{"compound": "ZrTe2", "space_group": "R-3m, No. 166", "system": "nanosheet, 4 ML", "method": "r2SCAN+D3(BJ)", "remark": "doubtful", "work function [eV]": 4.97}
{"compound": "K2NaCrH6", "space_group": "Fm-3m", "method": "AM05", "largest spin moment on one atom [μB]": 2.699}
{"compound": "Cu4Ti3", "space_group": "I4/mmm, No. 139", "system": "Bi_Ti defect (10-fold site), site fraction 1/15", "method": "DFT (r2SCAN)", "substitution energy [eV]": 1.77}
{"compound": "XA-type GaCoMn2", "system": "Cr_Mn defect (next to 4 Co and 4 Mn), site fraction 1/16", "method": "DFT-PBEsol", "remark": "doubtful", "density of states within about 0.4 eV of the Fermi level [states/eV per atom]": 0.575, "spin polarisation near the Fermi level [%]": 59.86, "net spin moment of the cell [μB]": 15.27, "largest spin moment on one atom [μB]": 2.616}